Computed values

crystal  case  method  remark  result
SiO2 on relaxed Si0.25Ge0.75(001)  Si atom (bonded to 2 Si at 2.39 to 2.43 Å and 2 Ge at 2.42 to 2.44 Å; 2.3 Å into the Si0.25Ge0.75 from the interface) in a stack  HSE06 ΔSCF  atoms' shifts narrowly missed their lab check; one small model of the interface; the alloy is an ordered stand-in; the frozen core made Si's shifts 12% too large in test molecules  ΔEB(Si 2p) referenced to the average line position inside the Si₀.₂₅Ge₀.₇₅ -0.10 eV
amorphous In2O3  In atom (bonded to 5 O; 2.17 Å from the defect) at an O vacancy (charge +2; the missing O was bonded to 4 In; nearest metals In at 2.1 Å, In at 2.2 Å, In at 2.3 Å, In at 2.7 Å and In at 3.5 Å)  HSE06 on r²SCAN geometries  such values missed their lab check, which had only other elements; a learned potential made the glass; the structure isn't a minimum in HSE06; includes a lasting rearrangement of the glass  ¹¹⁵In quadrupolar coupling constant C_Q -160 MHz
Mo grown pseudomorphically on the clean ZrN(100) surface  2-ML overlayer  r²SCAN+rVV10  -  work function Φ 3.97 eV; shortest interfacial bond length to substrate N 2.15 Å; QTAIM (Bader) charge per atom of the first layer 0.03 e; abs(ms) per atom in the topmost layer, Hirshfeld partitioning 0.64 μB; d-band center of the top layer relative to the Fermi level -0.01 eV
clean ruthenium (0001) surface  (cyclopentadienyl)tris(dimethylamido)hafnium adsorbed on a full inhibitor layer of acetic acid (bound by AcOH → C2H3O2* + ½ H2; 7.6 per nm²), less one molecule per cell,, slab cell with a surface area of 1.57 nm²  transition-state theory on r²SCAN+rVV10  not checked against measurements; with estimated vibrations  lg(k_des/s⁻¹), molecular desorption, T = 150 °C 12.6
amorphous Al2O3 with 7.2 OH per nm²  reaction O-H* + MoO2Cl2 → O-MoO2Cl* + HCl at a full inhibitor layer of butyl(dimethylamino)dimethylsilane (bound by SiMe2(nBu)(NMe2) + H* → SiC6H15* + C2H7N; 2.7 per nm²), less one molecule per cell,, 1.11 nm² cell, gas at 10 Pa  transition-state theory on HSE06-D3(BJ)//r²SCAN+rVV10  not checked against measurements; one patch of a glass that a learned potential made; the reference layer relaxed to a lower form; the slab has a lower form; with estimated vibrations  log₁₀ of the net reaction rate per surface site (s⁻¹) at 250 °C, side reactions ignored 1.7; log₁₀ of the net reaction rate per surface site (s⁻¹) at 400 °C, side reactions ignored 1.1; log₁₀ of the net reaction rate per surface site (s⁻¹) at 550 °C, side reactions ignored 0.7
CH2CCH adsorbed on Co(0001)  -  optB88-vdW//rev-vdW-DF2  the same calculation in rev-vdW-DF2 missed its lab check  formation energy with CH₄(g) and H₂(g) as reference states 2.84 eV
amorphous InGaZnO₄  O atom (bonded to 2 In and 1 Ga at 1.82 to 2.15 Å), melt-quench model no. 4, without defects  r²SCAN with semicore states  such values missed their lab check; a learned potential made the glass  ¹⁷O quadrupolar coupling constant C_Q 5.01 MHz
otherwise H-terminated Ge(110)  reaction SiHCl3(g) → SiCl3* + H* (dissociative adsorption) at two bonded surface atoms (bare Ge and bare Ge), lateral cell area of 1.36 nm²  HSE06-D3(BJ)//r²SCAN+rVV10 with a ωB97M-V cluster correction  not checked against measurements  adsorption energy prior to reaction, negative for binding -0.51 eV; ΔE_rxn from the separated reactants to the product -1.73 eV
a-In–Ga–Zn–O with cation ratio In:Ga:Zn = 2:1:1  O atom (bonded to 1 In, 1 Ga and 2 Zn at 1.85 to 2.20 Å), melt-quench model no. 3, without defects  r2SCAN  such values missed their lab check; a learned potential made the glass  ¹⁷O quadrupolar coupling constant C_Q 2.90 MHz; η (EFG) 0.85
gas-phase reaction HfCp2Cl2 + SiH3OSiOSiH3 → Hf(SiCl(OSiH3)2)Cp2Cl  second reactant: a molecular model of a twofold Si, which is a silylene; surface modeled: silica  ωB97M-V//ωB97X-D3(BJ)  not checked against measurements  enthalpy change of the reaction at 298 K -101.0 kJ mol⁻¹; ΔrG(100 °C, 1 bar) -26.9 kJ mol⁻¹; ΔrG(200 °C, 1 bar) -5.8 kJ mol⁻¹; ΔrG(300 °C, 1 bar) 15.5 kJ mol⁻¹; ΔrG(400 °C, 1 bar) 36.7 kJ mol⁻¹
wurtzite-type GaN with scandium substituted on 50% of the cation sites  (0001) thin film under +2% biaxial strain, one quasirandom Ga₂₄Sc₂₄N₄₈ supercell, monodomain state  r2SCAN  not checked against measurements  elastic stiffness coefficient c11 (Voigt notation) 254 GPa; elastic stiffness coefficient c12 (Voigt notation) 140 GPa; elastic stiffness coefficient c13 (Voigt notation) 123 GPa; elastic stiffness coefficient c33 (Voigt notation) 125 GPa; elastic stiffness coefficient c44 (Voigt notation) 96 GPa
free-standing monolayer 1H-MoS₂ with a 21.8°, Mo-Mo-bonded 5-7 tilt boundary and one adsorbed Au atom  at its final position after adsorption  r²SCAN+rVV10  this method missed its lab check  out-of-plane distance from the center plane of the sheet 2.34 Å
an N vacancy near the interface of Al2O3 on GaN(0001)  6.2 Å into the GaN from interface 2, the N face, (000-1), of GaN against Al2O3, total charge +1, reaction: the N vacancy + H2 → 2 H on its cations  r2SCAN  one path at one site in one model; only H's modes are counted; not checked against measurements  zero-point energy of the transition state minus that of the reactant state, with hydrogen -0.088 eV; ΔE_ZPE‡ (forward, D) -0.063 eV; ΔZPE of the reverse barrier with hydrogen -0.024 eV; ZPE correction to the reverse activation energy (D) -0.017 eV; ΔE_ZPE (reaction, H) -0.064 eV; reaction-energy shift from zero-point motion for ²H -0.045 eV
amorphous GaZnO_x (Ga/Zn = 5/1)  Ga atom (with a share of the trapped electrons; neighbours O at 1.90, 1.92 and 1.99 Å; nearest metal Ga at 2.48 Å; 3.2 Å from the defect) at interstitial H (charge -1; as a hydroxyl; nearest metals Ga at 2.6 Å, Zn at 2.7 Å, Ga at 3.1 Å, Ga at 3.2 Å and Ga at 3.3 Å)  LAK on r²SCAN geometries  such values missed their lab check; a learned potential made the glass; metals trap two of the electrons, and in HSE06 such forms are almost never as stable as charge +1; includes a lasting rearrangement of the glass  ⁷¹Ga quadrupole coupling C_Q (eQV_zz/h) -33.6 MHz; η (EFG) 0.48
gas-phase reaction Mo(OEt)4 → Mo(OEt)3 + OEt  -  PBE0-D3(BJ)  not checked against measurements  BDE_298 297.6 kJ mol⁻¹; reaction entropy ΔSr (298 K, 1 bar) 189 J/(mol K)
a-HfO₂/a-SiO₂ stack  O atom (bonded to 1 Si at 1.63 Å and 2 Hf at 2.13 to 2.20 Å; 4.6 Å from the defect's centre; 1.0 Å into the amorphous HfO2 from the interface) at an O vacancy (charge -1; spin moment 1 μB; 3.1 Å into the amorphous SiO2 from the interface) in a stack  PBEsol ΔSCF on HSE06 geometries  atoms' shifts narrowly missed their lab check; one small model of the interface  initial-state (IS) core-level shift ΔEIS of O 1s, with the mean binding energy inside the defect-free amorphous HfO₂ taken as zero 0.00 eV; final-state contribution to the O 1s core-level shift relative to the mean line inside defect-free amorphous HfO₂ 0.55 eV